1. hydroxylated (0001) surface of α-Al₂O₃ at a bridging OH coverage of 15.3 nm⁻², band of the Si-O stretch of O bonded to two Al and Si (one mode per cell) at the reacting site before the step O-H* + O-SiMe2(NMe2)* → (O)2SiMe2* + HNMe2 (earlier: SiMe2(NMe2)2 binds at O-H and loses NMe2 as HNMe2), lateral cell size 1.4 nm²: r2SCAN+rVV10 mean length of the stretching bonds 1.643 Å, Cartesian force constant between the bond's two atoms (along the bond) 23.2 eV/Å², share of the named motion in the band 71 %
2. amorphous ternary oxide containing gallium and zinc in a mole ratio of 5 to 1, O atom (neighbours Ga at 1.89 Å (which has 5 O), Ga at 1.90 Å (5 O), Zn at 1.90 Å (5 O)), defect-free, melt-quenched sample 2, broadened by 1 eV, energy scale aligned to the experimental peak of ZnO: LAK with a full core hole on r2SCAN geometries (remark: such values missed their lab check; a learned potential made the glass) onset of the O K-edge absorption (where the cross-section reaches 0.25 Mb) 532.04 eV, centroid of the O K-edge absorption (over 528 to 548 eV) 539.16 eV, peak energy of the O K-edge absorption (1st of 3 peaks) 534.1 eV, peak energy of the O K-edge absorption (2nd of 3 peaks) 537.0 eV, peak energy of the O K-edge absorption (3rd of 3 peaks) 541.1 eV